We ran GGA-PBEsol on NdNi4Cu intermetallic (Cmmm) (+1.5% biaxial strain in the (001) plane, other dimensions held) (remark: doubtful: the run may have ended in a false, metastable or unconverged electronic or spin state) and found that its net magnetization is 0.4 μB/atom.
When MoCu intermetallic (Pnma) is calculated with optB88-vdW (remark: doubtful: it includes the strain energy of another functional's geometry), the ΔE_f is 0.2 eV per atom.
When PdCu4Mg3Zn intermetallic (Fmm2) is calculated with HSE (remark: doubtful: it includes the strain energy of another functional's geometry), the ΔE_f is -0.2 eV per atom.
We ran GGA-PBEsol on Pb6SSeTe4 (Cm) (-3% biaxial strain in the (100) plane, other dimensions held) and found that its ΔE vs. the undeformed cell is 26.53 meV/atom and its average in-plane stress (tensile positive) is -4.917 GPa.
When the barium hafnium niobium selenide Ba2HfNbSe6 (P4/mmm) is calculated with r²SCAN, the spectral reflectance at 589 nm is 44.78 %, the 589 nm refractive index is 3.027, the extinction coefficient k at 589 nm is 2.390, the 193 nm refractive index is 1.702 and the extinction coefficient k at 193 nm is 1.517.
We ran vdW-DF on Mg3Sc2Co2 intermetallic (C2/m) (-1.6% uniaxial strain along [001]) and found that its DOS near E_F (about ±0.2 eV) is 0.691 states/eV per atom.
We ran optB88-vdW on the barium bismuth niobium oxide Ba2BiNbO6 (R3) and found that its direction-averaged hole mass m_h (harmonic mean) is 2.057 m_0.
When Sc2MnAgC (P4/mmm) (+2.25% shear strain between [001] and [110]) is calculated with revTPSS, the net magnetization is 0.0 μB/atom.
When Ru3OsTe4Se4 (C2/m) (+1.5% uniaxial strain along [100]) is calculated with GGA-PBEsol, the ΔE vs. the undeformed cell is 1.813 meV/atom and the applied uniaxial stress (σ > 0 for tension) is 1.934 GPa.
When BaSr2O3 (C2/m) is calculated with optPBE-vdW (remark: doubtful: it includes the strain energy of another functional's geometry), the energy relative to the Immm ordering is -1.603 meV/atom.
We ran LAK on LiZrNiIn (P4/nmm) (remark: doubtful: it includes the strain energy of another functional's geometry) and found that its ΔE_f is -0.2 eV per atom.
We ran r²SCAN on the titanium hafnium vanadium oxide TiHf2VO8 (C222) and found that its longest V–neighbour distance in the first coordination sphere is 1.957 angstrom.
We ran PET-OMat-S (machine-learned potential) on Zr3Co2Ga3 intermetallic (P-62m) and found that its compression modulus is 121 GPa.
When SrSbAsO6 (P-31c) is calculated with HSE, the median optical excitation energy is 11.97 eV.
We ran SevenNet-l3i5 (machine-learned potential) on the strontium calcium oxide SrCa3O4 (Pm-3m) and found that its volume is 15 A^3/atom.
When Ag2CrSe2F (Pmmn) (spins alternating (010) planes) is calculated with HSE, the calculated bandgap energy is 0.6 eV.
We ran GGA-PBEsol on Ti6NiBi2 intermetallic (P-62m) and found that its unit-cell edge length a is 7.304 angstrom, its lattice constant c is 3.472 angstrom, its ρ is 7.907 g/cc and its mean NN distance is 2.641 angstrom.
When the lanthanum platinum oxide La4PtO8 (Cmmm) is calculated with r²SCAN, the volume is 14 A^3/atom.
When VZnHgGa intermetallic (I4/mmm) is calculated with r2SCAN+rVV10 (remark: doubtful: it includes the strain energy of another functional's geometry), the energy relative to the Pmmm ordering is 3.331 meV/atom.
We ran GGA-PBEsol on MnFeRhGe (F-43m) (-1.6% biaxial strain in the (111) plane) and found that its volume is 12 A^3/atom.
When BaLaPt4 intermetallic (F-43m) is calculated with GGA-PBEsol, the compression modulus is 150 GPa.
We ran DFT-LDA on Ga2Al2NP3 (Cm) (remark: doubtful: the gap is so narrow that the bands may be inverted) and found that its direction-averaged hole mass m_h (harmonic mean) is 0.249 m_0.
We ran BEEF-vdW on TaCoRu intermetallic (P63/mmc) and found that its volume is 14 A^3/atom.
We ran GGA-PBEsol on CoAu3C6N6 (P-31m) (remark: doubtful: two programs disagree under PBEsol) and found that its volume is 17 A^3/atom.